DFT results

TaCu3Po4 (space group P-43m, no. 215)
functional: DFT (r2SCAN)
clamped-ion permittivity ε∞ computed with the r2SCAN functional: 9.68

ScZr3N4(100) surface (space group Pm-3m, no. 221)
functional: DFT (r2SCAN)
surface energy: 1.5 J/m²